DFT results

| Compound | System | Functional | Remark | Result |
|---|---|---|---|---|
| aqueous equilibrium [Sb(OH)$_6$]⁻ + C$_6$H$_8$O$_7$ ⇌ [Sb(C$_6$H$_5$O$_7$)(OH)$_3$]⁻ + 3 H$_2$O | ligand, in any protonation state: citrate | r²SCAN-D4/SMD//B3LYP-D4 with no outer waters | not checked against measurements, and ωB97M-V/SMD's mean absolute error on binding constants is 9.3 log units | log10 of the equilibrium constant at 25 °C 11.3 |
| aqueous complex formation ([TiO(H$_2$O)$_5$]^2+ + C$_2$H$_6$O$_2$ = [TiO(C$_2$H$_6$O$_2$)(H$_2$O)$_3$]^2+ + 2 H$_2$O) | ligand, in any protonation state: ethylene glycol | ωB97M-V/SMD//B3LYP-D4 with no outer waters | not checked against measurements, and ωB97M-V/SMD's mean absolute error on binding constants is 9.3 log units | log10 of the equilibrium constant at 25 °C 1.2; standard Gibbs energy of reaction at 25 °C -6.6 kJ/mol |
| aqueous complexation reaction [TiO(C$_2$H$_4$O$_2$)(H$_2$O)$_4$]2+ + C$_2$H$_4$O$_2$ = [TiO(C$_2$H$_4$O$_2$)$_2$(H$_2$O)$_3$]2+ + H$_2$O | ligand, in any protonation state: acetate | r²SCAN-D4/SMD//B3LYP-D4 with no outer waters | not checked against measurements, and ωB97M-V/SMD's mean absolute error on binding constants is 9.3 log units | log10 of the equilibrium constant at 25 °C -2.2 |
| exchange equilibrium [TiO(OH)$_4$]^2- + C$_7$H$_6$O$_3$ <=> [Ti(C$_7$H$_4$O$_3$)(OH)$_4$]^2- + H$_2$O in aqueous medium | ligand, in any protonation state: salicylate | ωB97M-V/C-PCM//B3LYP-D4 with no outer waters | not checked against measurements, and ωB97M-V/SMD's mean absolute error on binding constants is 9.3 log units | log10 of the equilibrium constant at 25 °C 15.5 |